Relaxed structures from a DFT study of Zr at the coincidence interface of Ru(0001) with bcc Ta(110)

They can include metastable forms and reference structures, such as a clean host or a free molecule. Learned potentials proposed many of the starting structures, and made any amorphous part.

A slab (Ru83Ta40Zr), relaxed in r2SCAN with the first 22 atoms held:
124
Lattice="-4.0563 7.0257 0 -6.7605 -7.0257 0 0 0 34.99" pbc="T T F"
Ta -5.84 -5.061 13.443
Ta -4.488 1.965 13.443
Ta -6.482 -2.196 13.49
Ta -9.472 -0.865 13.47
Ta -4.063 -0.865 13.47
Ta -7.08 0.648 13.472
Ta -1.671 0.648 13.472
Ta -7.491 3.42 13.483
Ta -2.083 3.42 13.483
Ta -5.131 4.83 13.49
Ru -6.695 -4.581 15.737
Ru -5.344 2.445 15.737
Ru -5.197 -2.349 15.753
Ru -7.977 -2.241 15.77
Ru -2.569 -2.241 15.77
Ru -6.494 -0.021 15.8
Ru -1.085 -0.021 15.8
Ru -9.255 0.135 15.776
Ru -3.846 0.135 15.776
Ru -7.994 2.344 15.776
Ru -2.585 2.344 15.776
Ru -3.846 4.677 15.753
Ta -7.412 -4.319 6.498
Ta -4.973 -2.915 6.498
Ta -7.948 -1.505 6.503
Ta -2.54 -1.505 6.503
Ta -5.511 -0.104 6.498
Ta -0.103 -0.103 6.498
Ta -8.49 1.303 6.501
Ta -3.081 1.303 6.501
Ta -6.059 2.707 6.498
Ta -3.621 4.111 6.499
Ta -5.919 -5.018 8.764
Ta -3.484 -3.614 8.759
Ta -6.462 -2.211 8.764
Ta -9.44 -0.806 8.764
Ta -4.032 -0.806 8.764
Ta -7.001 0.597 8.764
Ta -1.594 0.597 8.764
Ta -4.566 2.007 8.764
Ta -2.132 3.411 8.759
Ta -5.11 4.815 8.764
Ta -7.392 -4.325 11.09
Ta -4.984 -2.902 11.106
Ta -7.943 -1.518 11.108
Ta -2.534 -1.518 11.108
Ta -5.527 -0.098 11.108
Ta -0.119 -0.098 11.108
Ta -8.488 1.305 11.11
Ta -3.08 1.305 11.11
Ta -6.04 2.7 11.089
Ta -3.631 4.124 11.106
Ru -6.587 -6.182 17.916
Ru -5.257 -3.865 17.905
Ru -7.969 -3.841 17.913
Ru -9.303 -1.495 17.911
Ru -6.585 -1.53 17.917
Ru -3.894 -1.495 17.911
Ru -7.917 0.822 17.934
Ru -5.235 0.846 17.913
Ru -2.509 0.822 17.934
Ru -6.616 3.184 17.91
Ru -3.906 3.159 17.901
Ru -5.233 5.495 17.916
Ru -6.601 -4.625 20.021
Ru -7.949 -2.288 20.017
Ru -5.236 -2.296 20.013
Ru -2.538 -2.288 20.016
Ru -6.585 0.045 20.025
Ru -1.178 0.043 20.028
Ru -9.294 0.054 20.022
Ru -3.884 0.054 20.021
Ru -7.948 2.392 20.019
Ru -5.248 2.403 20.039
Ru -2.542 2.391 20.019
Ru -3.885 4.73 20.014
Ru -6.592 -6.194 22.158
Ru -7.945 -3.854 22.159
Ru -5.242 -3.851 22.16
Ru -9.299 -1.506 22.159
Ru -6.592 -1.513 22.156
Ru -3.888 -1.508 22.156
Ru -7.943 0.832 22.166
Ru -5.238 0.835 22.155
Ru -2.535 0.831 22.172
Ru -6.593 3.173 22.162
Ru -3.891 3.174 22.162
Ru -5.238 5.514 22.17
Ru -6.594 -4.634 24.3
Ru -7.949 -2.292 24.299
Ru -5.237 -2.288 24.298
Ru -2.531 -2.291 24.296
Ru -1.187 0.048 24.318
Ru -9.294 0.056 24.308
Ru -6.594 0.057 24.293
Ru -3.887 0.055 24.296
Ru -7.942 2.392 24.296
Ru -5.239 2.395 24.336
Ru -2.538 2.393 24.299
Ru -3.89 4.737 24.3
Ru -6.594 -6.194 26.439
Ru -7.941 -3.852 26.422
Ru -5.244 -3.851 26.419
Ru -9.291 -1.504 26.43
Ru -6.593 -1.511 26.419
Ru -3.889 -1.509 26.419
Ru -7.934 0.843 26.447
Ru -5.243 0.844 26.439
Ru -6.586 3.167 26.442
Ru -3.894 3.169 26.448
Ru -2.546 0.842 26.454
Ru -5.239 5.499 26.458
Ru -6.591 -4.639 28.483
Ru -7.961 -2.288 28.471
Ru -5.224 -2.277 28.46
Ru -2.576 -2.23 28.494
Ru -6.647 -0.005 28.488
Ru -3.837 -0.001 28.494
Ru -1.204 0.036 28.508
Ru -9.285 0.053 28.496
Ru -8.026 2.382 28.493
Ru -2.453 2.393 28.497
Ru -3.845 4.796 28.493
Zr -5.241 2.391 28.876

A slab (Ru84Ta40Zr), relaxed in r2SCAN with the first 22 atoms held:
125
Lattice="-4.0563 7.0257 0 -6.7605 -7.0257 0 0 0 34.99" pbc="T T F"
Ta -5.84 -5.061 13.443
Ta -4.488 1.965 13.443
Ta -6.482 -2.196 13.49
Ta -9.472 -0.865 13.47
Ta -4.063 -0.865 13.47
Ta -7.08 0.648 13.472
Ta -1.671 0.648 13.472
Ta -7.491 3.42 13.483
Ta -2.083 3.42 13.483
Ta -5.131 4.83 13.49
Ru -6.695 -4.581 15.737
Ru -5.344 2.445 15.737
Ru -5.197 -2.349 15.753
Ru -7.977 -2.241 15.77
Ru -2.569 -2.241 15.77
Ru -6.494 -0.021 15.8
Ru -1.085 -0.021 15.8
Ru -9.255 0.135 15.776
Ru -3.846 0.135 15.776
Ru -7.994 2.344 15.776
Ru -2.585 2.344 15.776
Ru -3.846 4.677 15.753
Zr -5.911 -5.021 4.44
Ta -7.949 -1.507 6.436
Ta -2.54 -1.505 6.446
Ta -4.986 -2.899 6.467
Ta -5.521 -0.055 6.452
Ta -3.09 1.246 6.467
Ta -6.051 2.766 6.462
Ta -3.613 4.063 6.452
Ta -4.148 6.911 6.467
Ta -7.464 -4.304 6.552
Ta -8.435 1.286 6.562
Ta -4.038 -0.806 8.74
Ta -5.103 4.814 8.741
Ta -5.919 -5.017 8.821
Ta -3.48 -3.595 8.763
Ta -6.461 -2.195 8.76
Ta -9.441 -0.823 8.76
Ta -6.996 0.601 8.781
Ta -1.599 0.578 8.768
Ta -4.567 2.007 8.755
Ta -2.139 3.407 8.775
Ta -7.392 -4.328 11.098
Ta -4.983 -2.899 11.11
Ta -7.944 -1.518 11.111
Ta -2.534 -1.519 11.097
Ta -5.523 -0.101 11.105
Ta -0.119 -0.101 11.11
Ta -8.489 1.309 11.12
Ta -3.083 1.308 11.11
Ta -6.037 2.696 11.088
Ta -3.639 4.127 11.105
Ru -6.587 -6.182 17.916
Ru -5.257 -3.866 17.904
Ru -7.969 -3.842 17.912
Ru -9.303 -1.496 17.911
Ru -6.586 -1.531 17.915
Ru -3.895 -1.496 17.91
Ru -7.917 0.82 17.934
Ru -5.235 0.844 17.916
Ru -2.508 0.821 17.933
Ru -6.617 3.184 17.912
Ru -3.905 3.16 17.904
Ru -5.234 5.495 17.916
Ru -6.601 -4.625 20.021
Ru -7.949 -2.29 20.017
Ru -5.237 -2.296 20.016
Ru -2.54 -2.289 20.017
Ru -6.585 0.044 20.026
Ru -1.177 0.044 20.026
Ru -9.294 0.053 20.022
Ru -3.886 0.053 20.022
Ru -7.949 2.392 20.019
Ru -5.249 2.401 20.021
Ru -2.541 2.392 20.019
Ru -3.885 4.73 20.016
Ru -6.592 -6.193 22.156
Ru -7.946 -3.853 22.162
Ru -5.242 -3.852 22.161
Ru -9.299 -1.509 22.158
Ru -6.592 -1.512 22.156
Ru -3.89 -1.509 22.158
Ru -7.944 0.831 22.157
Ru -5.24 0.833 22.156
Ru -2.536 0.831 22.158
Ru -6.594 3.172 22.162
Ru -3.89 3.174 22.161
Ru -5.24 5.514 22.156
Ru -6.594 -4.632 24.305
Ru -7.945 -2.29 24.304
Ru -5.241 -2.29 24.304
Ru -2.537 -2.29 24.304
Ru -9.296 0.051 24.304
Ru -6.593 0.052 24.305
Ru -3.888 0.051 24.304
Ru -1.185 0.051 24.304
Ru -7.945 2.394 24.304
Ru -5.241 2.394 24.306
Ru -2.537 2.394 24.305
Ru -3.889 4.736 24.304
Ru -6.594 -6.193 26.437
Ru -7.946 -3.852 26.439
Ru -5.241 -3.852 26.437
Ru -9.297 -1.509 26.439
Ru -6.593 -1.51 26.439
Ru -3.889 -1.509 26.439
Ru -7.946 0.832 26.44
Ru -5.242 0.832 26.437
Ru -2.537 0.832 26.44
Ru -6.594 3.174 26.439
Ru -3.889 3.174 26.437
Ru -5.241 5.516 26.439
Ru -6.594 -4.632 28.482
Ru -7.946 -2.29 28.483
Ru -5.242 -2.29 28.483
Ru -2.537 -2.29 28.483
Ru -9.3 0.051 28.483
Ru -6.595 0.05 28.483
Ru -3.892 0.051 28.483
Ru -1.186 0.05 28.483
Ru -7.946 2.393 28.483
Ru -5.242 2.394 28.482
Ru -2.538 2.393 28.483
Ru -3.89 4.736 28.483

A slab (Ru83Ta40Zr), relaxed in r2SCAN with the first 22 atoms held:
124
Lattice="-4.0563 7.0257 0 -6.7605 -7.0257 0 0 0 34.99" pbc="T T F"
Ta -5.84 -5.061 13.443
Ta -4.488 1.965 13.443
Ta -6.482 -2.196 13.49
Ta -9.472 -0.865 13.47
Ta -4.063 -0.865 13.47
Ta -7.08 0.648 13.472
Ta -1.671 0.648 13.472
Ta -7.491 3.42 13.483
Ta -2.083 3.42 13.483
Ta -5.131 4.83 13.49
Ru -6.695 -4.581 15.737
Ru -5.344 2.445 15.737
Ru -5.197 -2.349 15.753
Ru -7.977 -2.241 15.77
Ru -2.569 -2.241 15.77
Ru -6.494 -0.021 15.8
Ru -1.085 -0.021 15.8
Ru -9.255 0.135 15.776
Ru -3.846 0.135 15.776
Ru -7.994 2.344 15.776
Ru -2.585 2.344 15.776
Ru -3.846 4.677 15.753
Ta -7.412 -4.318 6.499
Ta -4.973 -2.914 6.499
Ta -7.948 -1.504 6.504
Ta -2.54 -1.505 6.504
Ta -5.511 -0.103 6.498
Ta -0.103 -0.103 6.498
Ta -8.49 1.304 6.502
Ta -3.081 1.304 6.501
Ta -6.059 2.707 6.499
Ta -3.621 4.112 6.499
Ta -5.918 -5.017 8.764
Ta -3.484 -3.613 8.759
Ta -6.462 -2.21 8.764
Ta -9.44 -0.805 8.764
Ta -4.031 -0.805 8.764
Ta -7.001 0.598 8.764
Ta -1.593 0.598 8.764
Ta -4.566 2.008 8.764
Ta -2.132 3.412 8.759
Ta -5.109 4.815 8.764
Ta -7.392 -4.325 11.09
Ta -4.983 -2.902 11.106
Ta -7.942 -1.518 11.108
Ta -2.534 -1.518 11.107
Ta -5.527 -0.098 11.108
Ta -0.12 -0.097 11.108
Ta -8.488 1.305 11.111
Ta -3.08 1.305 11.11
Ta -6.039 2.701 11.089
Ta -3.631 4.124 11.106
Ru -6.588 -6.183 17.916
Ru -5.258 -3.866 17.901
Ru -7.971 -3.842 17.913
Ru -9.304 -1.497 17.917
Ru -6.586 -1.531 17.914
Ru -3.896 -1.495 17.913
Ru -7.917 0.82 17.931
Ru -5.236 0.843 17.919
Ru -2.509 0.822 17.937
Ru -6.618 3.184 17.911
Ru -3.906 3.16 17.905
Ru -5.234 5.496 17.915
Ru -6.602 -4.623 20.018
Ru -7.952 -2.289 20.024
Ru -5.236 -2.296 20.014
Ru -2.545 -2.289 20.017
Ru -6.588 0.044 20.034
Ru -1.178 0.045 20.036
Ru -9.295 0.052 20.027
Ru -3.887 0.054 20.026
Ru -7.95 2.395 20.018
Ru -5.253 2.4 20.022
Ru -2.543 2.393 20.028
Ru -3.886 4.731 20.022
Ru -6.601 -6.188 22.149
Ru -6.585 -1.506 22.149
Ru -5.251 5.521 22.15
Ru -7.951 -3.861 22.155
Ru -5.244 -3.85 22.16
Ru -9.301 -1.508 22.188
Ru -3.892 -1.507 22.164
Ru -7.938 0.837 22.15
Ru -5.244 0.831 22.164
Ru -2.539 0.833 22.169
Ru -6.597 3.176 22.164
Ru -3.892 3.164 22.155
Ru -6.599 -4.633 24.309
Ru -7.918 -2.301 24.265
Ru -5.243 -2.289 24.311
Ru -2.539 -2.284 24.308
Ru -6.609 0.044 24.314
Ru -1.174 0.044 24.317
Ru -9.297 0.084 24.265
Ru -3.894 0.052 24.314
Ru -7.948 2.399 24.316
Ru -5.246 2.392 24.311
Ru -2.54 2.414 24.318
Ru -3.924 4.721 24.262
Ru -6.618 -6.157 26.472
Ru -7.931 -3.885 26.472
Ru -5.252 -3.852 26.462
Zr -9.303 -1.509 26.528
Ru -6.547 -1.495 26.469
Ru -3.892 -1.514 26.462
Ru -5.255 0.83 26.454
Ru -2.537 0.836 26.451
Ru -7.917 0.868 26.47
Ru -3.917 3.134 26.462
Ru -6.594 3.183 26.462
Ru -5.296 5.517 26.466
Ru -6.604 -4.633 28.517
Ru -5.239 -2.28 28.513
Ru -2.544 -2.277 28.515
Ru -6.606 0.043 28.506
Ru -1.2 0.047 28.5
Ru -3.887 0.058 28.504
Ru -7.942 2.401 28.511
Ru -5.248 2.38 28.509
Ru -2.548 2.392 28.497
Ru -7.879 -2.312 28.591
Ru -9.289 0.126 28.591
Ru -3.972 4.692 28.588
